DFT results

r2SCAN+rVV10 with HSE06 band edges run on Fd-3m ZnGa2O4(110) on Pnma SrHfO3(001), fit 2 finished: VBO (ZnGa₂O₄ relative to SrHfO₃) = 0.0205 eV, CBO (ZnGa₂O₄ relative to SrHfO₃) = -1.30 eV
r2SCAN+rVV10 with HSE06 band edges run on CaNb₂O₆ (110)/KF (100) heterostructure finished: VBO (CaNb₂O₆ relative to KF) = 1.36 eV, CBO (CaNb₂O₆ relative to KF) = -1.75 eV
r2SCAN+rVV10 with HSE06 band edges run on Rb₂CaH₄ (001)/Si (100) heterostructure finished: VBO (Rb₂CaH₄ relative to Si) = -1.57 eV, CBO (Rb₂CaH₄ relative to Si) = 1.74 eV
r2SCAN+rVV10 with HSE06 band edges run on Pmn21 AgCd2GaS4(100) on Fm-3m SrCl2(110) finished: VBO (AgCd₂GaS₄ relative to SrCl₂) = 1.81 eV, CBO (AgCd₂GaS₄ relative to SrCl₂) = -2.61 eV
r2SCAN+rVV10 with HSE06 band edges run on P21/c Ba2TiO4(10-1) on Ia-3 Ho2O3(110) (remark: 4f levels left out) finished: VBO (Ba₂TiO₄ relative to Ho₂O₃) = -0.673 eV, CBO (Ba₂TiO₄ relative to Ho₂O₃) = -0.445 eV
r2SCAN+rVV10 with HSE06 band edges run on P2/c ZnWO4(110) on Cmc21 BaZnF4(010), fit 2 finished: VBO (ZnWO₄ relative to BaZnF₄) = 1.29 eV, CBO (ZnWO₄ relative to BaZnF₄) = -1.53 eV
r2SCAN+rVV10 with HSE06 band edges run on LiCoO₂ (10-14)/orthorhombic perovskite BaTiO₃ (100) heterostructure finished: VBO (LiCoO₂ relative to BaTiO₃) = 0.821 eV, CBO (LiCoO₂ relative to BaTiO₃) = 1.56 eV
r2SCAN+rVV10 with HSE06 band edges run on NaTmS₂ (10-14)/Ba₃MgNb₂O₉ (01-11) heterostructure (remark: 4f levels left out) finished: VBO (NaTmS₂ relative to Ba₃MgNb₂O₉) = 2.03 eV, CBO (NaTmS₂ relative to Ba₃MgNb₂O₉) = 0.939 eV
r2SCAN+rVV10 with HSE06 band edges run on Ge (110)/BeTe (110) heterostructure finished: VBO (Ge relative to BeTe) = 1.11 eV, CBO (Ge relative to BeTe) = -0.605 eV
r2SCAN+rVV10 with HSE06 band edges run on HfSiO₄ (100)/NbRuSb (110) heterostructure finished: VBO (HfSiO₄ relative to NbRuSb) = -4.37 eV, CBO (HfSiO₄ relative to NbRuSb) = 1.93 eV
r2SCAN+rVV10 with HSE06 band edges run on K₂Se (111)/Sr₃P₂O₈ (0001) heterostructure finished: VBO (K₂Se relative to Sr₃P₂O₈) = 2.03 eV, CBO (K₂Se relative to Sr₃P₂O₈) = -2.54 eV
r2SCAN+rVV10 with HSE06 band edges run on Cu₂CdGeSe₄ (001)/InP (100) heterostructure finished: VBO (Cu₂CdGeSe₄ relative to InP) = -0.506 eV, CBO (Cu₂CdGeSe₄ relative to InP) = -1.06 eV